When Chevrel-phase CeMo6Se8 (space group R-3) is calculated with r²SCAN (remark: the magnetic order is undecided), the maximum local magnetic moment is 1.00 μB, the magnetisation μ<sub>0M</sub> is 0.02 T, the unsigned degree of spin polarisation at E<sub>F</sub> is 4 % and the E(lowest non-FM order) − E(FM) is 0.0 meV per magnetic atom. When Zr<sub>6</sub>MnBi<sub>2</sub> intermetallic (space group P-62m, No. 189) is calculated with r²SCAN, the maximum local magnetic moment is 3.02 μB, the magnetisation μ<sub>0M</sub> is 0.00 T, the unsigned degree of spin polarisation at E<sub>F</sub> is 0.00 % and the E(lowest non-FM order) − E(FM) is -15 meV per magnetic atom.